Task: estimate the HSE result for an O vacancy (charge +1; the missing O was bonded to 4 In; nearest metals In at 2.0 Å, In at 2.2 Å, In at 2.3 Å, In at 3.0 Å and Ga at 3.2 Å) in amorphous InGaO_x (In/Ga = 3/1) (remark: not checked against measurements; a learned potential made the glass; it may ionize in a larger cell).
Answer: energy of charge state q minus the mean energy of states q−1 and q+1 (q is never stable when positive) 0.17 eV

Task: estimate the ωB97M(2)//PBE0-D3(BJ) result for the gas-phase reaction In(OMe)3 → InH(OMe)2 + HCHO (remark: not checked against measurements).
Answer: enthalpy of activation at 298 K (one step) 138.2 kJ mol⁻¹

Q: What does ωB97M-V/SMD//B3LYP-D4 give for the first transition state in the aqueous cleavage of the Si-H bond of Si-H at a corner of a ten-atom cage cut from silicon and capped with H, as on a (111) face (a cluster model of silicon) by F⁻ (3 further explicit waters, etchant at 1 mol/L, associative path; at this point: Si-F forms)?
A: The bond order (Wiberg) of the Si–H linkage to the departing fragment is 0.92, the IAO net charge q(Si) of the central atom is 0.28 e, the charge of the departing H atom in the intrinsic atomic orbital basis is -0.12 e and the WBI of the forming Si–F bond is 0.18.

Task: estimate the B2GP-PLYP-D3(BJ)//ωB97X-D3(BJ) result for the gas-phase dissociative electron attachment e⁻ + HfCl3(NH3) → HfCl2(NH3)⁻ + Cl (remark: not checked against measurements; spin-contaminated).
Answer: E$_{th}$ (thermochemical, 0 K) 4.80 eV

Q: What does RPBE give for interstitial C at the metastable form of the coincidence interface of Al-terminated θ-CuAl2(001) with Ta-terminated WC-type TaN(0001) (A = 1.08 nm² per solute, coincidence lattice of 3:15 surface meshes, azimuthal rotation 15°, TaN strained by 0.1% and -3.7%) (remark: the same calculation in r2SCAN missed its lab check; an idealized interface, with no sites tried inside the TaN; the clean interface may be only metastable; the conductor would break within itself first; the fracture surfaces are metastable)?
A: The Rice-Wang ΔW$_{sep}$ per solute, solute retained on the cleaved CuAl$_2$ surface (< 0 embrittling) is -0.25 eV.

Task: estimate the ωB97M-V//ωB97X-D3(BJ) result for gaseous CH2(SiCl3)2 (name: bis(trichlorosilyl)methane).
Answer: contribution of chlorine 3p atomic orbitals to the molecular orbital holding the excess electron in the relaxed anion 37 %, contribution of silicon 3p atomic orbitals to the molecular orbital holding the excess electron in the relaxed anion 29 %, contribution of silicon 3s atomic orbitals to the molecular orbital holding the excess electron in the relaxed anion 26 %, proportion of the added electron's orbital lying outside the occupied shells of the free atoms at the optimized anion geometry 4 % and root-mean-square radius of the excess electron's orbital at the optimized anion geometry 2.1 angstrom

Q: What does B3LYP-D4/C-PCM give for the 2nd Si-N scission intermediate (Si nitride model cluster: Si(NH$_2$)$_2$(OH)-NHSiH$_3$, etchant: HCl, solvent: water) (3 further explicit waters, etchant at 1 mol/L, its parts already together, associative path; at this point: adduct)?
A: The d(Si–N) for the bond to the leaving group is 2.017 angstrom.

Task: estimate the LAK result for AlAuCa [#62] (r2SCAN-optimized geometry with lattice parameters b < a < c).
Answer: average Fermi velocity 6.90 ×10⁵ m/s